Computed values

Compound & Space group & Method & Result \\
\hline
NiAs-type PdSb & - & PET-OMAD-S (machine-learned potential) & elastic tensor component C44 41.28 GPa; Poisson's ratio (Voigt–Reuss–Hill average) 0.381; longitudinal wave velocity of the polycrystalline aggregate 4.003 km s⁻¹; S-wave velocity of the polycrystalline material 1.754 km s⁻¹; elastic Debye temperature θD 216.5 K \\
Al2BP3 & I-4m2 & PBEsol & ρ_calc 2.527 g cm⁻³; mean distance to the closest neighbouring atom 2.202 angstrom; unit-cell parameter a 3.596 angstrom; unit-cell parameter c 16.03 angstrom; B-site bond length averaged over the 4 nearest neighbours 2.089 angstrom \\